DFT results

Compound, System, Method, Remark, Result
pristine W(110), "one impact of a neutral 25 eV Ar atom, normal impact, aim point at in-plane distances of 1.57 and 1.69 Å from two outermost-layer W atoms, sample at 0 K, depths referenced to the topmost host atom, negative outward", r2SCAN molecular dynamics, "one trajectory, not a mean", kinetic energy of the slab (at 35 fs) 1.68 eV; kinetic energy of the slab (at 61.9 fs) 13.34 eV; kinetic energy of the slab (at 78.2 fs) 9.26 eV; kinetic energy of the slab (at 91.7 fs) 7.73 eV; kinetic energy of the slab (at 117.5 fs) 7.28 eV; kinetic energy of the slab (at 130.5 fs) 5.69 eV
pristine Pt(111), "one impact of a neutral 6.8 eV Xe atom, projectile launched 30° from the normal, aimed to miss one top-layer platinum atom by 0.92 Å and another by 1.86 Å, 0 K substrate, depths taken from the highest host atom, negative above it", r2SCAN molecular dynamics, "one trajectory, not a mean", kinetic energy of the slab (at 119.8 fs) 1.74 eV; kinetic energy of the slab (at 161.8 fs) 1.84 eV; kinetic energy of the slab (at 197.8 fs) 1.74 eV; kinetic energy of the slab (at 233.8 fs) 1.23 eV; kinetic energy of the slab (at 269.8 fs) 1.29 eV; kinetic energy of the slab (at 305.8 fs) 1.63 eV
"bare Si(100), with buckled dimers (p(2×2))", "one impact of a neutral 25 eV Cl atom, incident along the normal, aimed at a point 0.1 Å from the highest Si atom, on a line that passes 0.10 Å from Si at the top and 1.82 Å from Si 1.4 Å below the top, slab at 0 K, depths below the host's highest atom, negative above it", r2SCAN molecular dynamics, "one trajectory, not a mean", kinetic energy of the slab (at 64.4 fs) 13.73 eV; kinetic energy of the slab (at 93.5 fs) 9.76 eV; kinetic energy of the slab (at 169.3 fs) 7.50 eV; kinetic energy of the slab (at 253.2 fs) 7.97 eV; kinetic energy of the slab (at 295.9 fs) 8.18 eV; kinetic energy of the slab (at 379.3 fs) 6.26 eV
graphite(0001) slab, "one impact of a neutral 5 eV Ar atom, projectile launched 60° from the normal, aimed to miss one top-layer carbon atom by 1.79 Å and another by 1.37 Å, 0 K substrate, depths taken from the highest host atom, negative above it", r2SCAN molecular dynamics, "the total energy wasn't well conserved; one trajectory, not a mean", kinetic energy of the slab (at 72.8 fs) 0.51 eV; kinetic energy of the slab (at 88.4 fs) 0.50 eV; kinetic energy of the slab (at 119.6 fs) 0.53 eV; kinetic energy of the slab (at 135.2 fs) 0.52 eV; kinetic energy of the slab (at 150.7 fs) 0.44 eV; kinetic energy of the slab (at 181.9 fs) 0.80 eV
bare monoclinic HfO2(-111), "one impact of a neutral 25 eV Ar atom, incident along the normal, aimed at a point 0.1 Å from the middle of the widest gap between the top atoms, on a line that passes 0.30 Å from O 2.0 Å below the top and 1.78 Å from Hf 1.5 Å below the top, slab at 0 K, depths below the host's highest atom, negative above it", r2SCAN molecular dynamics, "one trajectory, not a mean", kinetic energy of the slab (at 35.3 fs) 4.79 eV; kinetic energy of the slab (at 55.5 fs) 9.00 eV; kinetic energy of the slab (at 68 fs) 7.80 eV; kinetic energy of the slab (at 80.2 fs) 5.90 eV; kinetic energy of the slab (at 102.2 fs) 5.50 eV; kinetic energy of the slab (at 113 fs) 5.62 eV
monolayer of MoS2, "one impact of a neutral 5 eV H atom, incident along the normal, on a line that passes 1.44 Å from S at the top and 1.89 Å from S at the top, slab at 0 K, depths below the host's highest atom, negative above it", r2SCAN molecular dynamics, "one trajectory, not a mean", kinetic energy of the slab (at 12.7 fs) 0.04 eV; kinetic energy of the slab (at 16.8 fs) 0.07 eV; kinetic energy of the slab (at 21.1 fs) 0.07 eV; kinetic energy of the slab (at 27.1 fs) 0.06 eV; kinetic energy of the slab (at 31.2 fs) 0.04 eV; kinetic energy of the slab (at 73.4 fs) 0.04 eV